Computed values

Crystal & Space group & Theory & Mean atomic volume [Å³/atom] \\
\hline
LaV2Ag & Cmcm & DFT-r2SCAN & 21 \\